Calculations on a (101)-oriented surface of AgLaF4 (P4/mmm) (9.9 Å thick film) with SG4 yield an ionisation energy of 5.99 eV.
Calculations on a sheet of WFeO4Cl (P4/nmm) (2L) with HSE06 (remark: not the ground state) yield an ionisation energy of 9.17 eV.